[r2SCAN on PBEsol geometries] TiSi2 in Fddd, #70, randomly distributed Mg_Ti substitutional defects, 2.9 per 100 lattice sites, or 9% of the Ti sites: approximate relative contribution of titanium to the PDOS at EF = 78 %, approximate relative contribution of silicon to the PDOS at EF = 21 %, approximate relative contribution of magnesium to the PDOS at EF = 0.0 %
[r2SCAN on PBEsol geometries] CoSi2 in Fm-3m, #225, randomly distributed Al_Si substitutional defects, 2.9 per 100 lattice sites, or 4% of the Si sites: approximate relative contribution of cobalt to the PDOS at EF = 79 %, approximate relative contribution of silicon to the PDOS at EF = 21 %, approximate relative contribution of aluminum to the PDOS at EF = 1 %
[r2SCAN on PBEsol geometries] Al3Sc in Pm-3m, #221, randomly distributed Nb_Sc substitutional defects, 5.8 per 100 lattice sites, or 23% of the Sc sites: approximate relative contribution of scandium to the PDOS at EF = 44 %, approximate relative contribution of aluminum to the PDOS at EF = 27 %, approximate relative contribution of niobium to the PDOS at EF = 29 %
[r2SCAN on PBEsol geometries] Ru50Ti50 in amorphous form, melt-quenched (remark: a learned potential made the glass): approximate fraction of the projected DOS at the Fermi energy on Ru atoms = 53 %, approximate fraction of the projected DOS at the Fermi energy on Ti atoms = 47 %
[r2SCAN on PBEsol geometries] Mo in Im-3m, #229, randomly distributed Pt_Mo substitutional defects, 12.0 per 100 lattice sites: approximate relative contribution of molybdenum to the PDOS at EF = 87 %, approximate relative contribution of platinum to the PDOS at EF = 13 %
[r2SCAN on PBEsol geometries] Ru in P63/mmc, #194, randomly distributed Zn_Ru substitutional defects, 12.0 per 100 lattice sites: approximate relative contribution of ruthenium to the PDOS at EF = 98 %, approximate relative contribution of zinc to the PDOS at EF = 2 %
[r2SCAN on PBEsol geometries] CuAl2 in I4/mcm, #140, randomly distributed Si_Al substitutional defects, 6.2 per 100 lattice sites, or 9% of the Al sites: approximate relative contribution of copper to the PDOS at EF = 54 %, approximate relative contribution of aluminum to the PDOS at EF = 40 %, approximate relative contribution of silicon to the PDOS at EF = 6 %
[r2SCAN on PBEsol geometries] Cu in Fm-3m, #225, randomly distributed Br_Cu substitutional defects, 5.8 per 100 lattice sites: approximate relative contribution of copper to the PDOS at EF = 96 %, approximate relative contribution of bromine to the PDOS at EF = 4 %